CsBa2Mo2ReO12 in C2/c by r²SCAN -> net magnetic moment 0.00 μB per atom
RbKHf6Ti9C12O6 in P-6c2 by r²SCAN -> net magnetic moment 0.00 μB per atom
Be4Al2O7 in C2221 by r²SCAN -> net magnetic moment 0.00 μB per atom
Sr2Ca2Cu(PO4)3 in I-4 by r²SCAN -> net magnetic moment 0.00 μB per atom
Nb12InSnSi4C6 in P-6 by r²SCAN -> net magnetic moment 0.00 μB per atom
Ba6Sr4La2Cu3O6N6 in Immm by PBEsol -> net magnetic moment 0.00 μB per atom
La2Ta2O7Cl2 in P42/m by PBEsol -> net magnetic moment 0.00 μB per atom
K2AlH5 in P4/mmm by HSEsol -> net magnetic moment 0.00 μB per atom
Gd8V7O24 in P-1 by r²SCAN -> net magnetic moment 1.15 μB per atom
ScPdB3 in P-6m2 by PBEsol -> net magnetic moment 0.00 μB per atom
TiHg2 in I4/mmm by r²SCAN -> net magnetic moment 0.00 μB per atom
BaFeNiCuGe2 in P-6m2 by r²SCAN -> net magnetic moment 0.00 μB per atom
MnIn17Ga18As35Se in Pm by r2SCAN+rVV10 -> net magnetic moment 0.00 μB per atom
osmium digermanide (OsGe2) in C2/m by r²SCAN -> net magnetic moment 0.00 μB per atom
MoPoO5 in P-1 by r²SCAN -> net magnetic moment 0.00 μB per atom
Ba3Sc10Ru8 in Cmcm by r²SCAN (remark: the magnetic order is undecided) -> net magnetic moment 0.00 μB per atom
MoRe4C3 in P-6m2 by r²SCAN -> net magnetic moment 0.00 μB per atom
K3In2AlTe6 in I4/mcm by r2SCAN+rVV10 -> net magnetic moment 0.00 μB per atom
Ti3VC3N in R3m by r²SCAN -> net magnetic moment 0.00 μB per atom
1T-tin diselenide by r2SCAN+rVV10 -> net magnetic moment 0.00 μB per atom
Cu4Se3 in P63/m by r²SCAN -> net magnetic moment 0.00 μB per atom
NaLaNi4In4 in P2/m by PBEsol -> net magnetic moment 0.00 μB per atom
MoBSe3 in P-3m1 by rev-vdW-DF2 -> net magnetic moment 0.00 μB per atom
Sc9Al4N6 in Cmcm by r²SCAN -> net magnetic moment 0.00 μB per atom